Computed values

1. BaSrSn₄ intermetallic (P2/m, No. 10): r2SCAN Bader partial charge averaged over Ba sites 1.24 e, Bader partial charge averaged over Sr sites 1.38 e, Bader partial charge averaged over Sn sites -0.66 e
2. Li₄PuO₅ (lithium plutonium oxide) (I4/m, No. 87): r2SCAN+U Pu-site μ_spin magnitude (incl. SOC) 1.79 Bohr magnetons
3. TaNbAuZn intermetallic (Cmm2, No. 35): r2SCAN nearest-neighbour Au–Zn distance 2.72 Å, nearest-neighbour Ta–Zn distance 2.77 Å, smallest niobium–niobium separation d_min 2.81 Å
4. CsAgZnCl₄ (cesium silver zinc chloride) (P2₁/m, No. 11): r2SCAN+rVV10 shifted to the HSE06 gap refractive index n_b at 589 nm 1.77, refractive index at 589 nm in a direction 42° from the a axis 1.78, n (λ = 589 nm, E at 21° to c) 1.81
5. V₅S₈ (pentavanadium octasulfide) (C2/m, No. 12): HSE06 calculated band gap 1.07 eV
6. C12H12Br4CuN2 (P-1): r2SCAN+rVV10 average QTAIM atomic volume of N 11.8 Å^3, average QTAIM atomic volume of H 6.5 Å^3, average QTAIM atomic volume of Cu 12.4 Å^3, average QTAIM atomic volume of C 9.9 Å^3, average QTAIM atomic volume of Br 36.2 Å^3
7. BaSrZnGa (R3m): r2SCAN+rVV10 Ga-site V_zz 2.03 ×10²¹ V/m², η_Q(Ga) 0.00, magnitude of e²qQ/h at the Ga site 8.39 MHz, highest nuclear quadrupole resonance frequency of gallium 4.19 MHz
8. Cs2NaYAt6 (Fm-3m): r2SCAN+rVV10 nearest-neighbour Y–At distance 3.08 Å, nearest-neighbour Na–At distance 3.14 Å, nearest-neighbour Cs–At distance 4.40 Å
9. RbAg₂CeCl₈ (rubidium silver cerium chloride) (P1̄, No. 2): r2SCAN+rVV10 shifted to the HSE06 gap absorption threshold for vertical transitions at α = 10 μm⁻¹ 0.44 eV, direct absorption coefficient at 589 nm 10 per μm, maximum theoretical PV efficiency for a 0.5-micrometer-thick absorber (direct absorption only) 10.6 %
10. C₈H₂₄FeN₂Se₁₀Sn₄ (I4̄, No. 82): r2SCAN+rVV10 atomic volume 15.1 Å³/atom
11. LaYSeS (R3m, No. 160): r2SCAN spectral width of the indefinite-permittivity range 0.27 eV, interband ε_2 averaged over 800–2500 nm 28
12. RbSeS4 (P-1): r2SCAN+rVV10 heat of formation -0.38 eV/atom